Calculated properties

GaAlPAs (space group P3m1), +1.5% isotropic strain within the (0001) plane
functional: DFT-PBEsol
harmonic mean of the directional hole effective masses: 0.190 mₑ
strain energy per atom: 4.896 meV per atom
⟨σ∥⟩ (tension positive): 2.515 GPa

Zn2SiTe4 (space group I-42m)
functional: DFT-PBEsol
harmonic mean of the directional hole effective masses: 0.260 mₑ
G_VRH: 18.86 GPa
Hill-averaged Young's modulus: 47.52 GPa
C11: 52.06 GPa
C12: 15.67 GPa

LuSiO (space group R-3m)
functional: DFT-PBEsol
harmonic mean of the directional hole effective masses: 0.544 mₑ
G_VRH: 71.96 GPa
Hill-averaged Young's modulus: 179.4 GPa
C11: 220.7 GPa
C12: 89.20 GPa

K2Sb2SSe3 (space group P1), at 8 GPa
functional: DFT-r2SCAN
harmonic mean of the directional hole effective masses: 0.506 mₑ

Pb2CaB6O12 (space group R-3)
functional: DFT-PBEsol
harmonic mean of the directional hole effective masses: 1.622 mₑ
median optical transition energy E_med: 8.279 eV

ScIn2Ga2N5 (space group R3m)
functional: DFT-r2SCAN
harmonic mean of the directional hole effective masses: 0.452 mₑ

C8H6N2O2Se4 (space group P-1), +1.6% isotropic strain within the (100) plane
functional: mTASK
harmonic mean of the directional hole effective masses: 0.628 mₑ

Zn3HgSe4 (space group Pmm2)
functional: DFT-HSE06
remark: doubtful
harmonic mean of the directional hole effective masses: 0.293 mₑ

BaPd2S4 (space group P21/m), -1.6% isotropic strain within the (001) plane
functional: DFT-PBEsol
harmonic mean of the directional hole effective masses: 1.300 mₑ
strain energy per atom: 2.664 meV per atom
⟨σ∥⟩ (tension positive): -1.186 GPa

LiTaO3 (space group Pnma)
functional: DFT-r2SCAN
remark: doubtful
harmonic mean of the directional hole effective masses: 2.446 mₑ

CuBS2 (space group I-42d), +1.6% biaxial strain in the (100) plane
functional: DFT-PBEsol
harmonic mean of the directional hole effective masses: 0.630 mₑ
strain energy per atom: 3.776 meV per atom
⟨σ∥⟩ (tension positive): 2.819 GPa

C18H10Cl2O2Te2 (space group P21/c)
functional: DFT (LDA)
harmonic mean of the directional hole effective masses: 2.831 mₑ

AlPO2Se2 (space group P1)
functional: AM05
harmonic mean of the directional hole effective masses: 1.113 mₑ

Na2AlFeO4 (space group P2/m)
functional: DFT-r2SCAN
remark: doubtful
harmonic mean of the directional hole effective masses: 1.885 mₑ

La2NiCdO6 (space group R3), ordered, space group R3, 43% unlike pairs
functional: DFT-r2SCAN
harmonic mean of the directional hole effective masses: 3.920 mₑ
ΔE relative to the R-3 ordered structure (57% unlike pairs): 84.38 meV per atom

C26H8F4N4S2 (space group P21/c), under an applied pressure of 1.5 GPa
functional: DFT (LDA)
remark: doubtful: the gap is so narrow that the bands may be inverted
harmonic mean of the directional hole effective masses: 3.573 mₑ

Ga2Al5P4As3 (space group R3m), +1% biaxial strain in the (10-10) plane
functional: DFT-PBEsol
harmonic mean of the directional hole effective masses: 0.227 mₑ
strain energy per atom: 2.036 meV per atom
⟨σ∥⟩ (tension positive): 1.556 GPa

SbCl5 (space group P21/c), at 2 GPa
functional: r2SCAN+D3(BJ)
harmonic mean of the directional hole effective masses: 2.038 mₑ

KLaHfTiO6 (space group F-43m)
functional: DFT-PBEsol
remark: doubtful
harmonic mean of the directional hole effective masses: 1.303 mₑ

YSeCl (space group Pmmn)
functional: rev-vdW-DF2
remark: doubtful
harmonic mean of the directional hole effective masses: 0.678 mₑ

Ti4SnS10 (space group C2/m), +3.6% (001) biaxial strain, out-of-plane dimension fixed
functional: rev-vdW-DF2
remark: doubtful: the gap is so narrow that the bands may be inverted
harmonic mean of the directional hole effective masses: 0.341 mₑ

C3H3BrN2S3 (space group P21/m)
functional: rVV10
harmonic mean of the directional hole effective masses: 2.381 mₑ

monoclinic benzene (C6H6) (space group P21/c)
functional: HSE06+D3
remark: doubtful
harmonic mean of the directional hole effective masses: 2.613 mₑ

AgGaSe2O8 (space group C2/m), uniaxially strained by +2.4% along [001]
functional: DFT-PBEsol
remark: doubtful
harmonic mean of the directional hole effective masses: 3.322 mₑ